Simulation summary

Within HSE12s, orthorhombic ordered MnSi₀.₅Ge₁.₅ (Amm2) (remark: not the ground state) is found to have an electronic DOS in a window of about ±0.4 eV centered on the Fermi energy of 0.379 states/eV per atom, an electron spin polarization in an energy window around EF of -17.75 % and a largest single-site spin moment (m_max) of 3.604 μB.
Within OFR2, monoclinic In₂₂Pd₃Sn₂Y₆ (P2) (dopants far apart) is found to have an electronic DOS in a window of about ±0.4 eV centered on the Fermi energy of 0.406 states/eV per atom.